ScAu2Zn3 (P6/mmm); r2SCAN; calculated fundamental gap including spin–orbit effects 0.00 eV
rubidium neptunium vanadium oxide RbNpVO6 (C2, #5); r2SCAN+U; calculated smallest valence-to-conduction band separation at the same k-point 2.07 eV; calculated fundamental gap including spin–orbit effects 1.75 eV
C2H12F6N6Zr (P-1, #2); r2SCAN+rVV10; hull distance 0.0 meV atom⁻¹; E_coh per atom 4.38 eV atom⁻¹; density ρ 2.21 g cm⁻³
SrCaZn2 (Pmc21); r2SCAN; Ca NQCC (absolute value) 2.09 MHz; highest ν_NQR(Ca) 0.416 MHz
intermetallic Mn3Co (Immm, #71); r2SCAN; interband ε2 at 3 eV 18; interband ε2 at 5 eV 8.5
intermetallic Zr3Nb2Ga3 (P6_3/mcm, #193); r2SCAN; interband ε2 at 3 eV 14; interband ε2 at 5 eV 9.5
Y2TiMnSi2 (P-4m2); r2SCAN; product of resistivity and electron mean free path along the least favourable axis 67.5 ×10⁻¹⁶ Ω m²; degree of spin polarization of the current -63 %
PtAg2Zn3 (Cmmm); r2SCAN; density of states at the Fermi level with spin-orbit coupling 0.29 per eV per atom